r²SCAN predicts that interstitially incorporated Al in amorphous LaAlO3 (+3 charge state, average over supercells) (remark: not checked against measurements; a learned potential made the glass; a lower path may be missing) has a migration barrier over 10 Å from the lowest-energy site of 3.72 eV.
HSE06 on r2SCAN geometries gives interstitially incorporated Li in amorphous Ta3N5 (+1 charge state, average over supercells) (remark: not checked against measurements; a learned potential made the glass; a lower path may be missing) a migration barrier over 10 Å from the lowest-energy site of 2.10 eV.
r²SCAN gives an extra Ca atom in amorphous AlN (charge +2, mean over cells) (remark: not checked against measurements; a learned potential made the glass; a lower path may be missing) a migration barrier over 10 Å from the lowest-energy site of 3.53 eV.
DD-PBE0 on r2SCAN geometries predicts that an extra Sb atom in porous organosilicate glass (SiCOH) with two methyl groups to three Si (charge 0, mean over cells) (remark: not checked against measurements; the glass is a bond-switching model; charge or spin leaves the guest in some cells; a saddle is unconfirmed) has a migration barrier over 10 Å from the lowest-energy site of 2.33 eV.
HSE06 on r2SCAN geometries gives an additional Cu atom in phosphosilicate glass (PSG) containing one P atom for every eight Si atoms (+1 charge state, average over supercells) (remark: not checked against measurements; the glass is a bond-switching model) a migration barrier over 10 Å from the lowest-energy site of 1.04 eV.
r²SCAN predicts that In interstitial in amorphous SiBCN with an H content of 8% (+1 charge state, average over supercells) (remark: not checked against measurements; the glass is a bond-switching model; the guest binds to a flaw of the glass in some cells) has a migration barrier over 10 Å from the lowest-energy site of 1.79 eV.
PBEsol on r2SCAN geometries predicts that an extra Na atom in amorphous SrTiO3 (charge +1, mean over cells) (remark: not checked against measurements; a learned potential made the glass) has a migration barrier over 10 Å from the lowest-energy site of 1.39 eV.
DD-PBE0 on r2SCAN geometries gives interstitially incorporated Ca in amorphous Si4O5N2 (0 charge state, average over supercells) (remark: not checked against measurements; a learned potential made the glass; a lower path may be missing) a migration barrier over 10 Å from the lowest-energy site of 2.60 eV.
HSE06 on r2SCAN geometries predicts that interstitially incorporated Al in amorphous HfO2 (+1 charge state, average over supercells) (remark: not checked against measurements; a learned potential made the glass; charge or spin leaves the guest in some cells; may be too low, as a lower state was found; a lower path may be missing) has a migration barrier over 10 Å from the lowest-energy site of 3.79 eV.
PBEsol on r2SCAN geometries predicts that interstitially incorporated Mo in amorphous HfSiO4 (+2 charge state, average over supercells) (remark: not checked against measurements; a learned potential made the glass) has a migration barrier over 10 Å from the lowest-energy site of 2.14 eV.
DD-PBE0 on r2SCAN geometries gives an extra Ru atom in amorphous LaAlO3 (charge +2, mean over cells) (remark: not checked against measurements; a learned potential made the glass; a lower path may be missing) a migration barrier over 10 Å from the lowest-energy site of 3.47 eV.
r2SCAN+rVV10 on r2SCAN geometries predicts that interstitially incorporated Zn in amorphous In2O3 (+2 charge state, average over supercells) (remark: not checked against measurements; a learned potential made the glass; a lower path may be missing) has a migration barrier over 10 Å from the lowest-energy site of 1.97 eV.